Computed values

In3GaSeS3 in Pm, #6 by LDA (remark: doubtful: it includes the strain energy of another functional's geometry) → energy of mixing from In3GaSe4 and In3GaS4 in the Pm structure 3.262 meV/atom